Calculated properties

| compound | system | theory | remark | isotropic hyperfine parameter a for ¹¹B [MHz] | ¹¹B anisotropic hyperfine constant b (A∥ = a + 2b) [MHz] |
|---|---|---|---|---|---|
| h-boron nitride | H_{i}, at the measured lattice, charge 0, spin 1/2, about C3v symmetry, nucleus: B with 3 N at 1.44 to 1.45 Å, 2.94 Å from the atom with the most spin, mean of 6 alike | DFT-HSE06 | this charge is never the stable one; in a test radical the isotropic part was over 25% off the all-electron value | -4.02 | 0.69 |